DFT results

According to r2SCAN+rVV10, trigonal CoGd$_{2}$SiI$_{2}$ [P3m1] has an E$_{F}$-referenced center of mass of the occupied Si 3p partial DOS of -2.56 eV, an occupation n_5p per I atom of 5.2 and an E$_{F}$-referenced center of mass of the occupied I 5p partial DOS of -3.36 eV.
According to r²SCAN, half-Heusler PtYbSb has an imaginary part of the interband dielectric function at 3 eV of 16 and an imaginary part of the interband dielectric function at 5 eV of 13.
According to r²SCAN, Sr5V3O12Cl [P63/m] has a non-SOC r2SCAN band gap of 4.37 eV.
At the r²SCAN level, tetragonal Ga$_{4}$Ir$_{3}$Ca [P4/mmm] shows a ΔE$_{f}$ of -0.54 eV/atom.